DFT results

formula & symmetry & functional & result \\
\hline
CaB$_{4}$ & Pnma, orthorhombic & MACE-MPA-0 (machine-learned potential) & ΔH$_{f}$ -0.2 eV per atom \\
AlLa$_{2}$Si & Amm2, orthorhombic & DFT (PBEsol) & lowest zone-centre optic mode frequency (negative when imaginary) 89.93 cm^-1 \\